With DFT (r2SCAN), we obtain for a neutral vacant Pt site in Nb6PtV [#139] (cell size N_atoms = 32) an average displacement of first-nearest-neighbor atoms away from the defect site of -0.088 angstrom and a max. displacement of host atoms of 0.088 angstrom.